Within LAK ΔSCF on r²SCAN geometries, the O atom (of those within 4 Å) whose 1s level changes most at an O vacancy holding one H (charge -1; with two electrons trapped on metals) in low-density amorphous InGaZnO₄ (5.24 g/cm³) (remark: not checked against measurements; a learned potential made the glass; some sites may ionize in a larger cell; some sites include a lasting rearrangement of the glass; most sites are probably less stable than at charge +1) is found to have a site-to-site variation (1σ) in the O 1s core-level shift across 24 sites of 0.41 eV.